Simulation summary

Formula & Space group & System & Theory & Remark & Result \\
\hline
MgZrO3 & R-3 & electrons & HSE06 with spin–orbit coupling & - & thermoelectric power at 600 K and a carrier density of 1e+18 cm⁻³ -828 uV/K; thermoelectric power at 600 K and a carrier density of 1e+19 cm⁻³ -630 uV/K; thermoelectric power at 600 K and a carrier density of 1e+20 cm⁻³ -431 uV/K; thermoelectric power at 600 K and a carrier density of 1e+21 cm⁻³ -230 uV/K \\
Sn(PO4)F & Pnma & holes & HSE06 with spin–orbit coupling & - & thermoelectric power at 600 K and a carrier density of 1e+18 cm⁻³ 798 uV/K; thermoelectric power at 600 K and a carrier density of 1e+19 cm⁻³ 600 uV/K; thermoelectric power at 600 K and a carrier density of 1e+20 cm⁻³ 401 uV/K; thermoelectric power at 600 K and a carrier density of 1e+21 cm⁻³ 199 uV/K \\
Ca6Sn2NF & Fm-3m & holes & r2SCAN with spin–orbit coupling & The undoped crystal's own electrons and holes change the coefficient by 10 μV/K or more up to 10¹⁸ per cm³ at 600 K and up to 10¹⁹ at 900 K, and the second set's often at heavier doping and lower temperature too. Those values hang on the gap, and on giving electrons and holes the same relaxation time. r2SCAN usually makes a gap too narrow. HSE06 gives these bands a gap of 0.51 eV & thermoelectric power at 600 K and a carrier density of 1e+18 cm⁻³ 148 uV/K; thermoelectric power at 600 K and a carrier density of 1e+19 cm⁻³ 236 uV/K; thermoelectric power at 600 K and a carrier density of 1e+20 cm⁻³ 112 uV/K \\
AuAsTeO$_{6}$ & #163 & p-type carriers & r2SCAN with spin–orbit coupling & The undoped crystal's own electrons and holes change the coefficient by 10 μV/K or more up to 10²¹ per cm³ at 300 K, up to 10²¹ at 600 K and up to 10²¹ at 900 K, and the second set's often at heavier doping and lower temperature too. Those values, of which some even have their sign reversed, hang on the overlap, and on giving electrons and holes the same relaxation time. r2SCAN can close a real gap & thermoelectric power at 600 K and a carrier density of 1e+18 cm⁻³ 8 uV/K; thermoelectric power at 600 K and a carrier density of 1e+19 cm⁻³ 9 uV/K; thermoelectric power at 600 K and a carrier density of 1e+20 cm⁻³ 16 uV/K; thermoelectric power at 600 K and a carrier density of 1e+21 cm⁻³ 56 uV/K \\
CuHg$_{2}$BS$_{4}$ & #82 & conduction-band electrons & r2SCAN with spin–orbit coupling & The undoped crystal's own electrons and holes change the coefficient by 10 μV/K or more up to 10¹⁸ per cm³ at 600 K and up to 10¹⁹ at 900 K, and the second set's often at heavier doping and lower temperature too. Those values hang on the gap, and on giving electrons and holes the same relaxation time. r2SCAN usually makes a gap too narrow. HSE06 gives these bands a gap of 1.27 eV & thermoelectric power at 600 K and a carrier density of 1e+18 cm⁻³ -304 uV/K; thermoelectric power at 600 K and a carrier density of 1e+19 cm⁻³ -158 uV/K; thermoelectric power at 600 K and a carrier density of 1e+20 cm⁻³ -91 uV/K \\
ferroelectric lithium metatantalate & - & p-type carriers & r2SCAN with spin–orbit coupling & - & thermoelectric power at 600 K and a carrier density of 1e+18 cm⁻³ 851 uV/K; thermoelectric power at 600 K and a carrier density of 1e+19 cm⁻³ 652 uV/K; thermoelectric power at 600 K and a carrier density of 1e+20 cm⁻³ 455 uV/K; thermoelectric power at 600 K and a carrier density of 1e+21 cm⁻³ 262 uV/K \\
CuAlOSe & P4/nmm & electrons & r2SCAN with spin–orbit coupling & The undoped crystal's own electrons and holes change the coefficient by 10 μV/K or more up to 10²¹ per cm³ at 300 K, up to 10²¹ at 600 K and up to 10²¹ at 900 K, and the second set's often at heavier doping and lower temperature too. Those values, of which some even have their sign reversed, hang on the overlap, and on giving electrons and holes the same relaxation time. r2SCAN can close a real gap. HSE06 gives these bands no gap & thermoelectric power at 600 K and a carrier density of 1e+18 cm⁻³ 49 uV/K; thermoelectric power at 600 K and a carrier density of 1e+19 cm⁻³ 49 uV/K; thermoelectric power at 600 K and a carrier density of 1e+20 cm⁻³ 48 uV/K; thermoelectric power at 600 K and a carrier density of 1e+21 cm⁻³ 16 uV/K \\
Sr3Cu2Sc2O5S2 & I4/mmm & holes & HSE06 with spin–orbit coupling & - & thermoelectric power at 600 K and a carrier density of 1e+18 cm⁻³ 681 uV/K; thermoelectric power at 600 K and a carrier density of 1e+19 cm⁻³ 482 uV/K; thermoelectric power at 600 K and a carrier density of 1e+20 cm⁻³ 284 uV/K; thermoelectric power at 600 K and a carrier density of 1e+21 cm⁻³ 93 uV/K \\
orthorhombic tin difluoride & - & p-type carriers & r2SCAN with spin–orbit coupling & - & thermoelectric power at 600 K and a carrier density of 1e+18 cm⁻³ 640 uV/K; thermoelectric power at 600 K and a carrier density of 1e+19 cm⁻³ 442 uV/K; thermoelectric power at 600 K and a carrier density of 1e+20 cm⁻³ 250 uV/K; thermoelectric power at 600 K and a carrier density of 1e+21 cm⁻³ 92 uV/K \\
Ag$_{2}$SiSe$_{3}$ & #9 & conduction-band electrons & r2SCAN with spin–orbit coupling & - & thermoelectric power at 600 K and a carrier density of 1e+18 cm⁻³ -395 uV/K; thermoelectric power at 600 K and a carrier density of 1e+19 cm⁻³ -206 uV/K; thermoelectric power at 600 K and a carrier density of 1e+20 cm⁻³ -68 uV/K \\
lead hexafluorozirconate & #67 & conduction-band electrons & HSE06 with spin–orbit coupling & - & thermoelectric power at 600 K and a carrier density of 1e+18 cm⁻³ -768 uV/K; thermoelectric power at 600 K and a carrier density of 1e+19 cm⁻³ -570 uV/K; thermoelectric power at 600 K and a carrier density of 1e+20 cm⁻³ -371 uV/K; thermoelectric power at 600 K and a carrier density of 1e+21 cm⁻³ -172 uV/K \\
BaS4O13 & C2/c & electrons & r2SCAN with spin–orbit coupling & - & thermoelectric power at 600 K and a carrier density of 1e+18 cm⁻³ -562 uV/K; thermoelectric power at 600 K and a carrier density of 1e+19 cm⁻³ -364 uV/K; thermoelectric power at 600 K and a carrier density of 1e+20 cm⁻³ -178 uV/K; thermoelectric power at 600 K and a carrier density of 1e+21 cm⁻³ -41 uV/K \\
BT2 & #5 & p-type carriers & r2SCAN with spin–orbit coupling & - & thermoelectric power at 600 K and a carrier density of 1e+18 cm⁻³ 711 uV/K; thermoelectric power at 600 K and a carrier density of 1e+19 cm⁻³ 513 uV/K; thermoelectric power at 600 K and a carrier density of 1e+20 cm⁻³ 314 uV/K; thermoelectric power at 600 K and a carrier density of 1e+21 cm⁻³ 117 uV/K \\
Ag$_{2}$CuPS$_{4}$ & #82 & conduction-band electrons & r2SCAN with spin–orbit coupling & - & thermoelectric power at 600 K and a carrier density of 1e+18 cm⁻³ -403 uV/K; thermoelectric power at 600 K and a carrier density of 1e+19 cm⁻³ -215 uV/K; thermoelectric power at 600 K and a carrier density of 1e+20 cm⁻³ -90 uV/K; thermoelectric power at 600 K and a carrier density of 1e+21 cm⁻³ -86 uV/K \\
LuMoO4Cl & P-1 & holes & HSE06 with spin–orbit coupling & - & thermoelectric power at 600 K and a carrier density of 1e+18 cm⁻³ 750 uV/K; thermoelectric power at 600 K and a carrier density of 1e+19 cm⁻³ 552 uV/K; thermoelectric power at 600 K and a carrier density of 1e+20 cm⁻³ 352 uV/K; thermoelectric power at 600 K and a carrier density of 1e+21 cm⁻³ 145 uV/K \\
terbium oxide telluride & #139 & p-type carriers & hybrid DFT (HSE06) & - & thermoelectric power at 600 K and a carrier density of 1e+18 cm⁻³ 683 uV/K; thermoelectric power at 600 K and a carrier density of 1e+19 cm⁻³ 485 uV/K; thermoelectric power at 600 K and a carrier density of 1e+20 cm⁻³ 287 uV/K; thermoelectric power at 600 K and a carrier density of 1e+21 cm⁻³ 103 uV/K \\
Ba2ZnB6O12 & P-1 & holes & r2SCAN with spin–orbit coupling & - & thermoelectric power at 600 K and a carrier density of 1e+18 cm⁻³ 698 uV/K; thermoelectric power at 600 K and a carrier density of 1e+19 cm⁻³ 500 uV/K; thermoelectric power at 600 K and a carrier density of 1e+20 cm⁻³ 300 uV/K; thermoelectric power at 600 K and a carrier density of 1e+21 cm⁻³ 92 uV/K \\
YAuTe$_{2}$ & #38 & p-type carriers & r2SCAN with spin–orbit coupling & The undoped crystal's own electrons and holes change the coefficient by 10 μV/K or more up to 10²¹ per cm³ at 300 K, up to 10²¹ at 600 K and up to 10²¹ at 900 K, and the second set's often at heavier doping and lower temperature too. Those values, of which some even have their sign reversed, hang on the overlap, and on giving electrons and holes the same relaxation time. r2SCAN can close a real gap. HSE06 gives these bands no gap & thermoelectric power at 600 K and a carrier density of 1e+18 cm⁻³ -3 uV/K; thermoelectric power at 600 K and a carrier density of 1e+19 cm⁻³ -3 uV/K; thermoelectric power at 600 K and a carrier density of 1e+20 cm⁻³ -3 uV/K; thermoelectric power at 600 K and a carrier density of 1e+21 cm⁻³ -5 uV/K \\
inverse spinel magnesium indate & #91 & conduction-band electrons & HSE06 with spin–orbit coupling & - & thermoelectric power at 600 K and a carrier density of 1e+18 cm⁻³ -413 uV/K; thermoelectric power at 600 K and a carrier density of 1e+19 cm⁻³ -222 uV/K; thermoelectric power at 600 K and a carrier density of 1e+20 cm⁻³ -75 uV/K \\
Hf$_{3}$O$_{3}$N$_{2}$ & #36 & conduction-band electrons & HSE06 with spin–orbit coupling & - & thermoelectric power at 600 K and a carrier density of 1e+18 cm⁻³ -732 uV/K; thermoelectric power at 600 K and a carrier density of 1e+19 cm⁻³ -534 uV/K; thermoelectric power at 600 K and a carrier density of 1e+20 cm⁻³ -337 uV/K; thermoelectric power at 600 K and a carrier density of 1e+21 cm⁻³ -153 uV/K \\
CaGaAlSe$_{4}$ & #125 & p-type carriers & HSE06 with spin–orbit coupling & - & thermoelectric power at 600 K and a carrier density of 1e+18 cm⁻³ 670 uV/K; thermoelectric power at 600 K and a carrier density of 1e+19 cm⁻³ 472 uV/K; thermoelectric power at 600 K and a carrier density of 1e+20 cm⁻³ 277 uV/K; thermoelectric power at 600 K and a carrier density of 1e+21 cm⁻³ 102 uV/K \\
MgZnTe$_{2}$ & #31 & p-type carriers & r2SCAN with spin–orbit coupling & - & thermoelectric power at 600 K and a carrier density of 1e+18 cm⁻³ 592 uV/K; thermoelectric power at 600 K and a carrier density of 1e+19 cm⁻³ 395 uV/K; thermoelectric power at 600 K and a carrier density of 1e+20 cm⁻³ 209 uV/K; thermoelectric power at 600 K and a carrier density of 1e+21 cm⁻³ 70 uV/K \\
bismuth orthoniobate & #2 & conduction-band electrons & HSE06 with spin–orbit coupling & - & thermoelectric power at 600 K and a carrier density of 1e+18 cm⁻³ -762 uV/K; thermoelectric power at 600 K and a carrier density of 1e+19 cm⁻³ -564 uV/K; thermoelectric power at 600 K and a carrier density of 1e+20 cm⁻³ -366 uV/K; thermoelectric power at 600 K and a carrier density of 1e+21 cm⁻³ -168 uV/K \\
β-LiRhO$_{2}$ & - & p-type carriers & HSE06 with spin–orbit coupling & - & thermoelectric power at 600 K and a carrier density of 1e+18 cm⁻³ 879 uV/K; thermoelectric power at 600 K and a carrier density of 1e+19 cm⁻³ 681 uV/K; thermoelectric power at 600 K and a carrier density of 1e+20 cm⁻³ 483 uV/K; thermoelectric power at 600 K and a carrier density of 1e+21 cm⁻³ 287 uV/K \\
Th3P4-type Th$_{3}$Sb$_{4}$ & - & p-type carriers & r2SCAN with spin–orbit coupling & The undoped crystal's own electrons and holes change the coefficient by 10 μV/K or more up to 10¹⁹ per cm³ at 300 K, up to 10²⁰ at 600 K and up to 10²⁰ at 900 K, and the second set's often at heavier doping and lower temperature too. Those values hang on the gap, and on giving electrons and holes the same relaxation time. r2SCAN usually makes a gap too narrow. HSE06 gives these bands a gap of 0.07 eV & thermoelectric power at 600 K and a carrier density of 1e+18 cm⁻³ 9 uV/K; thermoelectric power at 600 K and a carrier density of 1e+19 cm⁻³ 50 uV/K; thermoelectric power at 600 K and a carrier density of 1e+20 cm⁻³ 208 uV/K; thermoelectric power at 600 K and a carrier density of 1e+21 cm⁻³ 97 uV/K \\
Ca2MgO3 & Immm & holes & r2SCAN with spin–orbit coupling & - & thermoelectric power at 600 K and a carrier density of 1e+18 cm⁻³ 741 uV/K; thermoelectric power at 600 K and a carrier density of 1e+19 cm⁻³ 543 uV/K; thermoelectric power at 600 K and a carrier density of 1e+20 cm⁻³ 349 uV/K; thermoelectric power at 600 K and a carrier density of 1e+21 cm⁻³ 177 uV/K \\
β-sodium vanadium trioxide & - & p-type carriers & HSE06 with spin–orbit coupling & The holes are so heavy that they may hop rather than move in bands, which the calculation assumes & thermoelectric power at 600 K and a carrier density of 1e+18 cm⁻³ 868 uV/K; thermoelectric power at 600 K and a carrier density of 1e+19 cm⁻³ 670 uV/K; thermoelectric power at 600 K and a carrier density of 1e+20 cm⁻³ 471 uV/K; thermoelectric power at 600 K and a carrier density of 1e+21 cm⁻³ 274 uV/K \\
BaNiC2 & Amm2 & holes & HSE06 with spin–orbit coupling & - & thermoelectric power at 600 K and a carrier density of 1e+18 cm⁻³ 592 uV/K; thermoelectric power at 600 K and a carrier density of 1e+19 cm⁻³ 406 uV/K; thermoelectric power at 600 K and a carrier density of 1e+20 cm⁻³ 224 uV/K; thermoelectric power at 600 K and a carrier density of 1e+21 cm⁻³ 97 uV/K \\
SrTiSi$_{2}$O$_{7}$ & #63 & p-type carriers & r2SCAN with spin–orbit coupling & - & thermoelectric power at 600 K and a carrier density of 1e+18 cm⁻³ 718 uV/K; thermoelectric power at 600 K and a carrier density of 1e+19 cm⁻³ 520 uV/K; thermoelectric power at 600 K and a carrier density of 1e+20 cm⁻³ 321 uV/K; thermoelectric power at 600 K and a carrier density of 1e+21 cm⁻³ 125 uV/K \\
Ba$_{2}$CuO$_{2}$F & #166 & conduction-band electrons & HSE06 with spin–orbit coupling & - & thermoelectric power at 600 K and a carrier density of 1e+18 cm⁻³ -715 uV/K; thermoelectric power at 600 K and a carrier density of 1e+19 cm⁻³ -517 uV/K; thermoelectric power at 600 K and a carrier density of 1e+20 cm⁻³ -320 uV/K; thermoelectric power at 600 K and a carrier density of 1e+21 cm⁻³ -138 uV/K \\
beta-germanium(IV) selenide & #14 & conduction-band electrons & hybrid DFT (HSE06) & - & thermoelectric power at 600 K and a carrier density of 1e+18 cm⁻³ -604 uV/K; thermoelectric power at 600 K and a carrier density of 1e+19 cm⁻³ -406 uV/K; thermoelectric power at 600 K and a carrier density of 1e+20 cm⁻³ -213 uV/K; thermoelectric power at 600 K and a carrier density of 1e+21 cm⁻³ -50 uV/K \\
TiGeO$_{4}$ & #14 & conduction-band electrons & HSE06 with spin–orbit coupling & - & thermoelectric power at 600 K and a carrier density of 1e+18 cm⁻³ -641 uV/K; thermoelectric power at 600 K and a carrier density of 1e+19 cm⁻³ -444 uV/K; thermoelectric power at 600 K and a carrier density of 1e+20 cm⁻³ -255 uV/K; thermoelectric power at 600 K and a carrier density of 1e+21 cm⁻³ -122 uV/K \\